Computed values

Formula; Space group; Functional; Remark; Energy of mixing from TiRu2Ge and TiRu2Sn in the Fm-3m structure [meV/atom]
Ti2Ru4SnGe; P4/mmm; rSCAN; doubtful: it includes the strain energy of another functional's geometry; 15.18